First-principles data

Calculations on W incorporated on the Sb sublattice (W_{Sb}) in orthorhombic Sb2Se3 (on the 4c site with 5 Se neighbours at a mean 2.84 Å) with r2SCAN+rVV10 (remark: the spin is unsure; this charge state isn't settled) yield a μ_W in the PAW sphere at defect charge state q = -1 of 2.10 Bohr magnetons and a μ_W in the PAW sphere at defect charge state q = -2 of 2.18 Bohr magnetons. With harmonic transition-state theory on r2SCAN+rVV10//rev-vdW-DF2, we obtain for the dissociation of adsorbed SiHCl3 into adsorbed SiCl3 and H on Cl-covered, Si-terminated tetragonal MoSi2(112) (8.1 Cl nm⁻²) (1.24 nm² cell) (remark: the same calculation in rev-vdW-DF2 missed its lab check on clean surfaces' barriers; the layer has a lower arrangement that the search missed; the surface itself rearranges; the layer rearranges into a higher form than its reference, and a lower one may exist; may include a further rebuilding of the surface; may be too fast, as any rise to the separated fragments isn't counted) a log10 γ (reaction probability per gas-phase collision with the surface, no blocking by the layer, 300 °C) of -21.9. Calculations on an O atom (bonded to 2 In and 1 Zn; to 3 In and 1 Zn without the defect; 3.35 Å from the defect) at an O vacancy (charge 0; the missing O was bonded to 2 In, 1 Ga and 1 Zn; nearest metals Zn at 1.5 Å, Ga at 1.6 Å, In at 2.7 Å, In at 2.7 Å and Zn at 3.2 Å) in amorphous In-Ga-Zn oxide (In:Ga:Zn = 2:1:2) with HSE06 on r2SCAN geometries (remark: such values missed their lab check; a learned potential made the glass) yield a ¹⁷O quadrupole coupling C_Q (eQV_zz/h) of 5.37 MHz. With HSE06 hybrid DFT, we obtain for the Be-Be pair (Be_{Ga}–Be_{Ga}) in β-Ga2O3 (charge -1, spin 1/2, on the Ga site with 4 O at a mean 1.84 Å and the Ga site with 4 O at a mean 1.84 Å, about Cs symmetry, nucleus: O with 3 Ga at 1.84 to 1.94 Å, 2.64 Å from the atom with the most spin) a ¹⁷O Fermi contact term of -14.5 MHz, an electron–nuclear dipolar coupling constant T for ¹⁷O (A∥ = A_iso + 2T) of -10.5 MHz, a ¹⁷O C_Q of 5.19 MHz, an asymmetry parameter η of 0.03, an atomic spin population (Voronoi partitioning) of 0.057 electrons and a s-orbital spin population in the atom's PAW sphere of 0.002 electrons. Calculations on the insertion RhCl3(g) + SiHCl(g) → Rh(SiHCl2)Cl2(g) with ωB97X-D3(BJ) (remark: a ground state's spin is unsure) yield a Rh···Cl distance for the cleaved bond in the product of 3.37 Å, a Rh–Cl Mayer bond order in the product (broken bond) of 0.07, a new Rh–Si bond length in the product of 2.22 Å, a Mayer bond order of the new Rh-Si bond in the product of 1.04, a new Si–Cl bond length in the product of 2.04 Å and a Mayer bond order of the new Si-Cl bond in the product of 1.16. With HSE06 hybrid DFT, we obtain for Ce incorporated on the Y sublattice (Ce_{Y}) in yttrium aluminum garnet (Al5Y3O12) (remark: less sure for a partly filled d or f shell; a charge may not be stable; the carriers may be the host's own; the host's gap may be too narrow; not checked against measurements) a (0/-1) level relative to the valence band maximum of 6.18 eV and a (0/-1) level's depth below the conduction band minimum of 0.10 eV. With r2SCAN meta-GGA, we obtain for the Si-N pair (Si_{Ga}–N_{O}) in monoclinic ZnGaInO4 [P2/m, no. 10] (with its cations ordered, on the O site with 2 Ga + 2 Zn neighbours at a mean 2.03 Å, net spin 1 μB at charge +1 and 0 μB at charge 0) (remark: such barriers missed their lab check, and real ones can be far lower) a classical barrier to electron trapping by the defect in charge state +1, from configuration-coordinate curves of 0.00 eV, an electron capture barrier from Marcus theory (initial charge state +1) of 0.01 eV, a classical h⁺ capture barrier (CCD curve crossing, q_initial = 0) of 0.01 eV and a hole capture barrier from Marcus theory (initial charge state 0) of 0.02 eV. With r2SCAN+rVV10, we obtain for the band of the antisymmetric Si-N stretch of NH bonded to two Si (one mode per cell) at the reacting site after the step N-H* + SiH3(NiPr2) → N-SiH3* + HNiPr2 on β-Si3N4(0001) covered with NH2 (6.0 nm⁻²) and NH (6.0 nm⁻²) (1.5 nm² cell) (remark: not checked against measurements; the product may have lower forms) an I_IR per cell (E ⊥ surface) of 100 km/mol. Calculations on the band of the antisymmetric C-H stretch of CH3 bonded to N (the higher in wavenumber of 2 such; one mode per cell) at the reacting site after the step SiMe3(NMe2) → SiMe3* + NMe2* on Ru(0001) with a (2×2) O adlayer at quarter-monolayer coverage in hcp hollows (1.0 nm² cell) with rev-vdW-DF2 (remark: such values missed their lab check in r2SCAN+rVV10; the product may have lower forms) yield a harmonic vibrational wavenumber ν̃ of 3009 1/cm. With r2SCAN+rVV10, we obtain for wurtzite AlN with Mg on 8.33% of the cation sites and Sn on 8.33% of the cation sites (stress-free, one quasi-random Al40Mg4Sn4N48 cell, uniform polarization reversal through the layered hexagonal structure) a saddle-point volume per cation site of 20.49 Å3, a c/a ratio at the transition state of 1.271 and a calculated E_gap (at the transition state) of 2.58 eV. Calculations on the etch reaction 1/2 Y2O3(s) + 3 CH3SH(g) → Y(SCH3)3(g) + 1.5 H2O(g) of Y2O3(s) [Ia-3] with rev-vdW-DF2//r2SCAN+rVV10 (remark: only r2SCAN+rVV10 has a lab check's verdict) yield an overall energy of reaction per atom etched of 3.69 eV. Calculations on Pd at the Mo(110)/TiN(111) coincidence interface with N-terminated TiN (substituting on the most compressed Mo site, one solute atom per 0.98 nm², matched at 14:13 surface cells, rotated by 0.8°, TiN strained by 0.2% and -2.7%) with r2SCAN meta-GGA (remark: not checked against measurements; an idealized interface, with no sites tried inside the TiN) yield a dopant or impurity segregation energy, bulk Mo substitutional site as zero (negative if trapped) of 0.53 eV. With G0W0@ωB97X-D3(BJ)//ωB97X-D3(BJ), we obtain for gaseous MoCl5(NH2) (name: amidopentachloromolybdenum) (remark: not checked against measurements) an ionisation energy of occupied level 1, counted from the highest, degenerate levels grouped of 10.6 eV, an ionisation energy of occupied level 2, counted from the highest, degenerate levels grouped of 10.9 eV, an ionisation energy of occupied level 3, counted from the highest, degenerate levels grouped of 11.2 eV, an ionisation energy of occupied level 4, counted from the highest, degenerate levels grouped of 11.4 eV, an ionisation energy of occupied level 5, counted from the highest, degenerate levels grouped of 12.0 eV and an ionisation energy of occupied level 6, counted from the highest, degenerate levels grouped of 12.9 eV. Calculations on an In atom (neighbours O at 2.03, 2.22, 2.29 and 2.30 Å; nearest metal In at 3.06 Å; 3.48 Å from the defect) with the most spin in its sphere at an O vacancy holding one H (charge 0; as H on metal; the missing O was bonded to 2 In and 1 Ga; nearest metals Ga at 2.1 Å, In at 2.4 Å, In at 2.8 Å, In at 3.2 Å and In at 3.5 Å) in amorphous In-Ga-Zn oxide (In:Ga:Zn = 10:1:1) with LAK on r2SCAN geometries (remark: not checked against measurements; a learned potential made the glass; it may ionize in a larger cell; the isotropic part lacks core polarization; this form is never the stable one in HSE06) yield an isotropic part of the ¹¹⁵In hyperfine tensor of 6506 MHz, a ¹¹⁵In HFCC (smallest-magnitude principal component) of 6407 MHz, a second-strongest principal hyperfine coupling to the indium-115 nucleus of 6415 MHz and a ¹¹⁵In hyperfine interaction along the principal axis of strongest coupling of 6695 MHz. Calculations on the aqueous cleavage of the Si-N bond of Si(NH2)3-NHSi(CH3)3 (a cluster model of SiCN) by water (helped by H3PO4) (3 further explicit waters, etchant at 1 mol/L, associative path) with LC-ωPBE-D3(BJ)/SMD//B3LYP-D4 (remark: this method missed its lab check) yield a Gibbs energy of activation Δ‡G for TS1 measured from the isolated reactants (formation of the Si-O bond, 25 °C) of -4.3 kJ mol⁻¹, a G(TS2, 2 H transfers) − G(separated reactants) at 25 °C of -17.7 kJ mol⁻¹ and a Gibbs free energy of the second intermediate (adduct) relative to the separated reactants at 25 °C of -65.3 kJ mol⁻¹. Calculations on the band of the bend of OH bonded to Si (mixed with the Si-O stretch of OH bonded to Si; motion of the slab's own bonds; the lower in wavenumber of 2 such; one mode per cell) at the reacting site after the step O-H* + Si(nPr)(OMe)3 → O-Si(OMe)3* + C3H8 on amorphous SiO2 surface with 4.1 OH groups per nm² (1.5 nm² cell) with r2SCAN+rVV10 (remark: one small patch, and a learned potential made the glass; the product may have lower forms) yield a fraction of the band's vibrational character from the assigned motion of 45 %. With PBE0-D3(BJ) on r2SCAN+rVV10 geometries, we obtain for one H2O molecule in amorphous SiCN:H dielectric whose H atomic fraction is 21% (represented by Si46N32C26H28) (at one cell's bottleneck, in a ring of 10 Si, 6 C and 4 N atoms, centred 1.71 Å from the nearest atom of the undisturbed glass, closest contact H to H 1.60 Å) (remark: not checked against measurements; the glass is a bond-switching model; for the intact gas, which may also react with the glass) an E_a for permeation (highest transition state on the easiest route through the glass vs. the free gas) of -0.06 eV and an E_TS − E_min for diffusion (TS: highest point of the easiest path through the glass, min: lowest-energy site) of 1.15 eV. With rev-vdW-DF2, we obtain for the band of the bend of CH bonded to two C and Ru (the 5th highest in wavenumber of 6 such; 2 modes per cell) at the reacting site after the step RuCp2 → Ru(C5H5)* + C5H5* on clean Mo(110) surface (1.1 nm² cell) (remark: such values missed their lab check in r2SCAN+rVV10; the product may have lower forms) an intensity-weighted band center in the harmonic approximation of 855 1/cm. Calculations on the vacancy-Mo pair (V_{In}–Mo_{In}) in bixbyite In2O3 [Ia-3, no. 206] (charge +1, spin 1/2, on the In site with 6 O at a mean 2.18 Å and the In site with 6 O at a mean 2.19 Å, about C1 symmetry, nucleus: In with 6 O at 2.07 to 2.30 Å, 2.3 Å from the atom with the most spin) with PBEsol on HSE06 geometries (remark: this charge is never the stable one) yield an e²Qq/h of ¹¹⁵In of 89.4 MHz and an atomic spin population (Voronoi partitioning) of -0.005 electrons. With ωB97M-V/SMD//B3LYP-D4, we obtain for the aqueous oxidation of the Si-Si bond of SiH(SiH3)2-SiH3 (a cluster model of silicon) by H2O2 with H3O⁺ (3 further explicit waters, etchant at 1 mol/L, its parts already together, one-step oxidation) (remark: this method missed its lab check) a gas-phase electronic contribution to the activation free energy at 25 °C of 131.5 kJ mol⁻¹, an implicit solvation contribution to the free energy barrier at 25 °C of -54.7 kJ mol⁻¹, a zero-point energy contribution to the Gibbs free energy of activation at 25 °C of 2.0 kJ mol⁻¹, a thermal enthalpy correction to ΔG‡ (excluding ZPE) at 25 °C of -2.4 kJ mol⁻¹ and a ΔG‡ − ΔH‡ at 25 °C (entropic term, −TΔS‡) of 57.8 kJ mol⁻¹. Calculations on an O atom (neighbours Ga at 1.85 Å (which has 4 O), Ga at 1.86 Å (4 O), Zn at 1.95 Å (4 O); 3.64 Å from the defect) at an O vacancy holding two H (charge 0; as two H on metals; the missing O was bonded to 1 Ga and 3 Zn; nearest metals Ga at 1.6 Å, Zn at 2.1 Å, Zn at 2.2 Å, Zn at 2.7 Å and Zn at 3.4 Å) in amorphous In-Ga-Zn oxide (In:Ga:Zn = 1:3:6) with r2SCAN ΔSCF (remark: not checked against measurements; a learned potential made the glass) yield an O 1s chemical shift in binding energy, referenced to the average of all O sites in the defect-free film of 0.37 eV. With BEEF-vdW on rev-vdW-DF2 geometries, we obtain for an ordered monolayer of the carboxylic acid C13H26O2 (R-COOH → RCOO* + ½ H2, R = dodecyl) on bare Al(111) surface (3.63 molecules per nm², 1 per cell) (remark: not checked against measurements; a thicker slab binds a little more weakly) an energy change per molecule on reaction of the gas with the uncoated surface (negative if energy is released) of -2.41 eV. Calculations on an O atom (neighbours In at 2.22 Å (which has 6 O), In at 2.22 Å (5 O), In at 2.25 Å (6 O), In at 2.29 Å (5 O); 2.43 Å from the defect) at an O vacancy (charge +2; the missing O was bonded to 3 In; nearest metals In at 2.3 Å, In at 2.4 Å, In at 2.4 Å, In at 3.2 Å and In at 3.5 Å) in amorphous In-Zn oxide (In:Zn = 5:1) (1 eV broadening, energy scale calibrated to ZnO's measured peak) with r2SCAN with half a core hole (remark: such values missed their lab check; a learned potential made the glass) yield an O K-edge onset energy (σ = 0.25 Mb) of 531.08 eV, an O K-edge XAS centroid (528–548 eV) of 538.22 eV, a 1st peak energy in O K-XANES (of 2 peaks) of 533.0 eV and an absorption peak position E_peak at the O K edge (peak 2 of 2) of 540.4 eV. Calculations on the reaction Al(CH3)3(g) → Al(CH3)2* + CH3* (dissociative adsorption) at the two atoms of one dimer (bare Ge and bare Ge) on H-terminated Ge(001)-(2×1) except at the reaction site (2.56 nm² cell) with rev-vdW-DF2//r2SCAN+rVV10 (remark: not checked against measurements) yield an adsorption energy of the reactant before it reacts (negative values mean binding) of -0.68 eV and a reaction energy ΔE, separated reactants → product of -1.55 eV. With r2SCAN+rVV10, we obtain for rock salt AlN with As on 4.17% of the anion sites (stress-free, Al48N46As2 cell) an effective CN of Al of 5.7, an average length of bonds to Al of 2.034 Å, an effective CN of N of 5.8, an average length of bonds to N of 2.029 Å, an effective CN of As of 6.0 and an average length of bonds to As of 2.268 Å. With HSE06//r2SCAN+rVV10, we obtain for initially adsorbate-free 4H-SiC(11-20) bearing 0.9 adsorbed HCl per nm² (1.07 nm² cell) (remark: r2SCAN+rVV10 missed its lab check on level shifts) a highest occupied state of the slab's upper half relative to the vacuum level of -6.02 eV and a local LUMO energy in the slab's upper half (vacuum level as zero) of -4.45 eV. With DD-PBE0 on HSE06 geometries, we obtain for the Sn-Al pair (Sn_{Hf}–Al_{Hf}) in monoclinic HfO2 (charge 0, spin 1/2, about C1 symmetry, nucleus: Al with 6 O at 1.85 to 2.11 Å, part of the defect, 2.11 Å from the atom with the most spin) (remark: a lower, rearranged state exists) a ²⁷Al nuclear quadrupole coupling constant (NQCC) of 6.40 MHz and an atomic spin population (Voronoi partitioning) of -0.007 electrons. Calculations on interstitial oxygen near the interface between amorphous ZrO2 and the underlying amorphous Al2O3 (2.6 Å into the amorphous Al2O3 from interface 2, bonded to 2 Al + 1 O at charge +2, bonded to 3 Al at charge -2, Fermi level at the VBM of amorphous ZrO2, against O2 molecules) with HSE06 hybrid DFT (remark: one site in one model; not checked against measurements) yield a formation energy of the +2 charge state of -1.17 eV, a formation energy of the +1 charge state of 0.34 eV and a formation energy of the 0 charge state of 1.18 eV. With r2SCAN+rVV10, we obtain for antipolar orthorhombic (Pbca) HfO2 with Mg on 3.12% of the cation sites and Nb on 6.25% of the cation sites (stress-free, one quasi-random Hf29Nb2MgO64 cell) an effective CN of Nb of 6.6, an average length of bonds to Nb of 2.049 Å, an effective CN of Hf of 6.8, an average length of bonds to Hf of 2.131 Å, an effective CN of Mg of 6.6 and an average length of bonds to Mg of 2.172 Å. Calculations on a single Sb adatom on bare GaN(10-10) with DFT (PBEsol) (remark: not checked against measurements) yield a ΔE_ads from the free atom (negative = exothermic) of -2.424 eV. With ωB97X-D3(BJ), we obtain for the SiCl(CH2)(CH3)2 + HBr abstraction channel of the gas-phase Br + SiCl(CH3)3 reaction a Δ‡S at 298 K and 1 bar (doublet PES, referenced to separated reactants) of -102.9 J/(mol K) and a ZPE contribution to ΔH‡ relative to the separated reactants on the doublet surface of -16.0 kJ mol⁻¹. With G0W0@ωB97X-D3(BJ)//ωB97X-D3(BJ), we obtain for gaseous MoCl3(NEt2) (name: trichloro(diethylamido)molybdenum) (remark: not checked against measurements) an ionisation energy of occupied level 25, counted from the highest, degenerate levels grouped of 24.4 eV, an ionisation energy of occupied level 26, counted from the highest, degenerate levels grouped of 24.7 eV, an ionisation energy of occupied level 27, counted from the highest, degenerate levels grouped of 25.0 eV, an ionisation energy of occupied level 28, counted from the highest, degenerate levels grouped of 25.2 eV and an ionisation energy of occupied level 29, counted from the highest, degenerate levels grouped of 28.5 eV.